Calculated properties

compound & case & method & remark & log10 of the reaction rate per free site in s⁻¹ from the gas phase at 1 Torr and 25 °C & log10 of the reaction rate per free site in s⁻¹ from the gas phase at 1 Torr and 250 °C & log10 of the reaction rate per free site in s⁻¹ from the gas phase at 1 Torr and 600 °C & log10 of the forward rate constant (s⁻¹) at 25 °C, starting from the adsorbed reactant & log10 of the forward rate constant (s⁻¹) at 250 °C, starting from the adsorbed reactant & log10 of the forward rate constant (s⁻¹) at 600 °C, starting from the adsorbed reactant \\
\hline
α-quartz SiO$_{2}$(0001) with a geminal silanol density of 9.7 nm⁻² & etch step (*O)Si(OH)3 + H2O(g) → *OH + Si(OH)4(g) (H2O breaking the last Si-O back bond, with a neighbouring group of the surface as the proton's relay; once the site has reacted with 1 H2O), simulation cell of 1.44 nm² & transition-state theory on rev-vdW-DF2//r2SCAN+rVV10 & r2SCAN+rVV10 missed its lab check on barriers; a higher saddle may lie on the way & -16.5 & -9.0 & -5.0 & -15.6 & -3.8 & 2.4 \\